## hydroxyl-terminated beta-Ga2O3 (010) surface carrying 5.8 OH/nm² at terminal sites and 5.8 OH/nm² at bridging sites, N atom (in C6H18N3Zr; bonded to 2 C and Zr; one of 2 alike) of the adsorbed product of the step O-H* + Zr(NMe2)4 → O-Zr(NMe2)3* + HNMe2, coverage 0.73 per nm²
HSE06 ΔSCF on r²SCAN+rVV10 geometries results
remark: its lab check passed, but had no case like this; the product may have lower forms
BE(N 1s) relative to E_vac of the surface prior to adsorption (single-line experimental calibration): 402.14 eV

## corundum (Al2O3), Al vacancy neighboring a Hf-for-Al substitution (VAl–HfAl), charge -2, atom: O with 2 Al at 1.75 to 1.85 Å and 1 Hf at 1.89 Å, 1.9 Å from the defect
HSE06 ΔSCF on r²SCAN geometries results
remark: such values missed their lab check
change in oxygen 1s binding energy from its perfect-crystal value: -1.14 eV

## P-doped ZnTe (F-43m, 5.6×10²⁰ cm⁻³, 3.12% of Te sites substituted), periodic array of neutral dopants, at the undoped r2SCAN+rVV10 lattice, no spin-orbit coupling
LAK on r²SCAN geometries results
remark: not checked against measurements
Fermi level position below the VBM in a rigid-band model of the undoped host with the same number of holes: 0.161 eV
Fermi-level DOS of the undoped crystal in the rigid-band approximation (RBA) at the same hole density p: 5.2e+21 per eV per cm³

## GaF3(01-12) surface with one added formula unit of GaF3, reaction Ga* + 3 F* + NH3(g) → GaF3(NH3)(g) at the added Ga atom (originally bonded to 6 F), 2.01 nm² cell
RPBE//r²SCAN+rVV10 results
remark: not checked against measurements
net reaction energy per atom removed: -0.36 eV

## polar o-phase (Pca21) ZrO2 (101) film with 4 layers of metal ions and vacuum on both sides, polar axis c, bare
HSE06 on r²SCAN+rVV10 geometries results
remark: not checked against measurements; it may have no barrier to the lower form; only metastable
vacuum level on the side the polarization points toward minus that on the opposite side: -1.05 eV

## N2H4* dissociation to NH2NH* + H* on Cl/Ir(111) with 7.8 Cl atoms/nm², 1.03 nm² cell
r²SCAN+rVV10//rev-vdW-DF2 results
remark: the same calculation in rev-vdW-DF2 missed its lab check on clean surfaces' barriers; the barrier may be too high, as the path starts above the reactants' lowest state; the layer rearranges into a higher form than its reference, and a lower one may exist; the search may have missed a lower arrangement of the layer; any barrier to entering the layer is left out
transition-state energy relative to the gas-phase reactant: -0.65 eV

## interstitial O near the interface of HfO2/SiO2 on Si0.5Ge0.5(001) strained to Si, 0.8 Å into the amorphous SiO2 from interface 1, the upper (001) face of Si0.5Ge0.5 against SiO2, bonded to 2 Si at charge 0, bonded to 2 Si at charge -2
HSE06 hybrid DFT results
remark: one site in one model; includes a wider rearrangement of the stack; its rebonding leaves an atom further out short of a bond; not converged with the cell's size; its depth differs with its charge; this method missed its lab check
-1/-2 CTL relative to the Si0.5Ge0.5 VBM: 0.74 eV
depth of the (-1/-2) level below the Si0.5Ge0.5 conduction band minimum: 0.00 eV
thermodynamic charge-state transition energy (-1/-2) measured from the valence band top of amorphous SiO2: 5.17 eV
trap depth below the conduction band of amorphous SiO2, -1/-2 transition: 2.30 eV
thermodynamic charge-state transition energy (-1/-2) measured from the valence band top of amorphous HfO2: 4.45 eV
trap depth below the conduction band of amorphous HfO2, -1/-2 transition: 1.11 eV

## SiO2/Si0.75Ge0.25(110) strained to Si, Si dangling bond (backed by three Si, a centre of the Pb family) with added O near the interface, 0.8 Å into the Si0.75Ge0.25 from interface 2
HISS results
remark: one site in one model; one charge is only metastable; a lower structure may be missing; the passivant also bonds to other atoms; the defect moves or rebonds away from this site; a nearby site is lower; a lower state of another sort isn't counted; the same calculation in HSE06 missed its lab check
0/-1 CTL relative to the Si0.75Ge0.25 VBM: 1.76 eV

## gaseous Mg(OH)(acac)⁻, doublet, anion of: (acetylacetonato)(hydroxo)magnesium
ωB97X-D3(BJ) results
smallest magnesium–oxygen internuclear separation (central atom to ligand): 1.865 Å
longest center-to-ligand Mg–O distance: 1.902 Å
min ∠O-Mg-O: 103 degrees
widest O–Mg–O angle: 129 degrees

## gaseous NbO2F, name: fluorodioxoniobium
G0W0@ωB97X-D3(BJ)//ωB97X-D3(BJ) results
remark: not checked against measurements
binding energy of occupied level 1, counted from the highest, with levels of like energy grouped: 11.2 eV
binding energy of occupied level 2, counted from the highest, with levels of like energy grouped: 12.0 eV
binding energy of occupied level 3, counted from the highest, with levels of like energy grouped: 12.4 eV
binding energy of occupied level 4, counted from the highest, with levels of like energy grouped: 12.9 eV
binding energy of occupied level 5, counted from the highest, with levels of like energy grouped: 13.5 eV
binding energy of occupied level 6, counted from the highest, with levels of like energy grouped: 13.8 eV

## the reaction TiCpCl3* + Si* → TiCpCl2* + SiCl* on Si/Ti-terminated Ti5Si3(0001)
harmonic transition-state theory on optB88-vdW//rev-vdW-DF2 results
remark: the same calculation in rev-vdW-DF2 missed its lab check on barriers; the program warned about an electronic state; an adsorbate's ring lies on the surface, and has nearly left its metal
log10 of the backward rate constant in site⁻¹ s⁻¹ at 300 °C and unit coverages: -10.3

## amorphous In-Ga-O with In:Ga = 2:1, O atom (bonded to 4 In at 2.12 to 2.39 Å), defect-free, quenched sample 3
r2SCAN meta-GGA results
remark: such values missed their lab check; a learned potential made the glass
¹⁷O quadrupole coupling constant (C_Q): -3.25 MHz
asymmetry parameter η of the electric field gradient tensor: 0.73

## AlN(10-10) with one OH on each surface Al atom and one H on each surface N atom, surface Al atom (bonded to 3 N, and to 2 F of the adsorbate; 1.6 Å below the adsorbate-free surface's top heavy atom) beside reacted WF6 (turned into F6OW (with O from the slab, on Al)), coverage 1.08 per nm²
PBEsol ΔSCF on r²SCAN+rVV10 geometries results
remark: its lab check passed, but had no case like this; the surface is metastable, as it has a lower form; its calibration, in a metal, may not carry over; other products may be lower
BE(Al 2p3/2) relative to E_vac of the surface prior to adsorption (single-line experimental calibration): 79.01 eV

## hydroxylated monoclinic HfO2(-111), with 2.3 terminal OH and 2.3 bridging OH per nm², C atom (in C6H14O2Ti; bonded to H, O and 2 C; C-O 1.45 Å, C-C 1.52 Å) of the adsorbed product of the step O-H* + O-Ti(OiPr)3* → (O)2Ti(OiPr)2* + iPrOH (earlier: Ti(OiPr)4 binds at O-H and loses OiPr as iPrOH), coverage 0.76 per nm²
r²SCAN+rVV10 results
remark: the product may have lower forms
internuclear distance of the carbon-hydrogen bond: 1.10 Å
vertical position with respect to the top non-H surface atom prior to adsorption: 1.3 Å

## shorted FeCAP made of (001)-oriented Pca21 ZrO2 and W(110) electrodes, 8 cation planes thick, bcc W strained to fit the film, abrupt single-domain model, polarization counted from cubic fluorite, with 1/2 O removed for each outermost cation at its top interface, at the top electrode
r²SCAN+rVV10 results
remark: this method missed its lab check; includes any change in the interface's bonding
change in electron Schottky barrier height on polarization reversal (P away from minus toward the electrode): 0.04 eV
λ_eff: 0.003 Å

## alpha-quartz GeO2 (space group P3121, No. 152), O vacancy neighboring a F-for-O substitution (VO–FO), charge 0, spin 1/2, about C1 symmetry, nucleus: Ge with 2 O at 1.78 to 1.79 Å, 2.77 Å from the atom with the most spin
DD-PBE0 on HSE06 geometries results
remark: this charge is never the stable one; the isotropic part lacks core polarization
isotropic hyperfine coupling A_iso of the ⁷³Ge nucleus: -495 MHz
⁷³Ge anisotropic hf coupling A_aniso (A∥ = A_iso + 2A_aniso): -13.1 MHz